Simulation summary

When NH₂(ads) → NH(ads) + H(ads) on Al/Cu-terminated η2-CuAl(001) in the b < c < a axis setting is calculated with r²SCAN+rVV10//rev-vdW-DF2 (remark: the same calculation in rev-vdW-DF2 missed its lab check), the activation barrier relative to the adsorbed reactant is 1.65 eV.
We ran HSE06-D3(BJ)//r²SCAN+rVV10 on the reaction N-H* + N-InMe2* → (N)2InMe* + CH4 (later ligand exchange; following N-H* + InMe3 → N-InMe2* + CH4; the grafted In is bonded to one N and two NH2 of the surface) on β-Si₃N₄(0001) terminated with 6.0 NH₂ and 6.0 NH groups per nm² (in-plane supercell area of 1.50 nm²) and found that its computed thin-slab band gap with surface states for the starting surface is 4.28 eV, its slab HOMO energy vs. vacuum before reaction is -5.24 eV, its pre-reaction slab LUMO (vs. vacuum) is -0.96 eV, its computed transition-state bandgap of the thin slab with surface states included is 4.13 eV, its computed E_gap (thin slab, incl. surface states, after reaction, any gas product removed) is 4.03 eV and its E_HOMO (slab, vs. vacuum, after reaction, any gas product removed) is -4.90 eV.
We ran r2SCAN meta-GGA on an O atom (of a hydroxyl; neighbours Zn at 1.97 Å (which has 4 O), Zn at 2.07 Å (4 O), Zn at 2.08 Å (4 O); H at 0.973 Å; 0.97 Å from the defect) at interstitial H (charge +1; as a hydroxyl; nearest metals Zn at 2.5 Å, Zn at 2.5 Å, Zn at 2.5 Å, Zn at 2.8 Å and Zn at 2.8 Å) in amorphous gallium zinc oxide with an atomic Ga:Zn ratio of 1:2 (remark: such values missed their lab check; a learned potential made the glass) and found that its NQCC C_Q for ¹⁷O is -5.70 MHz and its EFG tensor asymmetry is 0.30.
When the splitting of the silicon model compound SiF₃-SiH₂F at the Si-Si bond by the OH⁻ anion in water (3 added explicit waters, c(etchant) = 1 mol/L, along the associative path) is calculated with PBE0-D3(BJ)/SMD//B3LYP-D4 (remark: this method missed its lab check; no saddle was found, so a constrained structure stands in for it), the Gibbs free energy change at 25 °C from the separated reactants to transition state 1 (Si-O bond-forming step) is 34.1 kJ/mol.
We ran harmonic transition-state theory on optB88-vdW//rev-vdW-DF2 on the reaction IrO(EtCp)* → Ir(EtCp)* + O* on Ir(100) (remark: the same calculation in rev-vdW-DF2 missed its lab check on barriers) and found that its 300 °C reverse rate constant per site at unit coverages, log10(k/s⁻¹) is 3.0.
We ran r²SCAN with a full core hole on an O atom (neighbours Ga at 1.88 Å (which has 4 O), Ga at 2.01 Å (5 O), In at 2.16 Å (5 O), In at 2.45 Å (5 O); 1.63 Å from the defect) at an O vacancy (charge +2; the missing O was bonded to 2 In and 1 Ga; nearest metals In at 2.1 Å, Ga at 2.2 Å, In at 2.5 Å, In at 2.9 Å and In at 3.1 Å) in amorphous indium gallium oxide with an atomic In:Ga ratio of 1:2 (1 eV broadening applied, energy calibrant: measured ZnO peak) (remark: such values missed their lab check; a learned potential made the glass; includes a lasting rearrangement of the glass) and found that its leading-edge position of the O K-edge XAS at σ_abs = 0.25 Mb is 532.49 eV, its absorption-weighted mean photon energy ⟨E⟩ at the O K edge from 528 to 548 eV is 538.28 eV and its energy of the absorption maximum in the single-peaked O K-edge spectrum is 535.4 eV.
We ran HSE06 hybrid DFT on diffusion of the pair of substitutional As and a vacancy on Si sites along the Σ3 (112)[1-10] symmetric tilt grain boundary in diamond-cubic Si (charge 0) (remark: not checked against measurements) and found that its migration energy barrier in the [11̄0] direction is 2.07 eV, its migration energy barrier in the [111̄] direction is 2.36 eV, its lowest-direction migration energy relative to bulk is 0.90 eV and its migration barrier in the easiest direction minus the bulk's, plus the segregation energy is 0.06 eV.
When one He atom in La₂Si₂O₇ with an amorphous structure (lowest-energy interstitial site of one cell, centre 2.55 Å from the nearest pristine host atom, shortest contact with the host He···O 2.59 Å, static configuration) is calculated with r²SCAN+rVV10 (remark: a learned potential made the glass), the highest harmonic frequency of the guest (host atoms fixed) is 290 1/cm, the ω_harm of the guest (2nd highest mode, fixed host) is 230 1/cm and the harmonic vibrational frequency of the guest's 3rd highest mode with the glass atoms frozen is 190 1/cm.